Computed values

We ran DFT (r2SCAN) on Ag4ZnF7 in C2/m and found that its density ρ is 6.53 g/cm3.

When Fe3CrW2 in R-3m, No. 166 is calculated with DFT (r2SCAN), the density ρ is 12.9 g/cm3.